Computed values

vapor-phase oxidative addition (OA) step Mo(CH<sub>2</sub>CHCHCH<sub>2</sub>)<sub>2</sub> + HI → MoH(CH<sub>2</sub>CHCHCH<sub>2</sub>)<sub>2</sub>I by ωB97X-D3(BJ) => Mo partial charge in the first reactant (Hirshfeld scheme) 0.45 e, r(I-H) for the reacting bond of reactant 2 1.61 angstrom, Mayer bond order (MBO) of the reactive I–H bond in the second reactant 0.99, iodine partial charge in reactant 2 (Hirshfeld scheme) -0.06 e